Simulation summary

According to HSE06, a neutral cobalt vacancy in MnCoPd6 (#123) (32 atoms per supercell, pure elements as reference) (remark: doubtful: it includes the strain energy of another functional's geometry) has a defect formation enthalpy ΔH_f of 2.50 eV. According to r2SCAN+rVV10, a neutral lead-on-lithium antisite in beta-LiPb (#221) (Pb-rich case, periodic cell with 32 atoms) has a defect formation enthalpy ΔH_f of 0.71 eV. At the LDA level, a neutral Cd vacancy in CdSnSiO5 (C2/c) (48-atom cell, from the pure elements) (remark: doubtful: it includes the strain energy of another functional's geometry) shows a defect formation enthalpy ΔH_f of 6.30 eV. At the HSE06+D3(BJ) level, a neutral Zr-on-I antisite in ZrIBr2 (Amm2) (32-atom cell, from the pure elements) (remark: doubtful: it includes the strain energy of another functional's geometry) shows a defect formation enthalpy ΔH_f of 6.45 eV.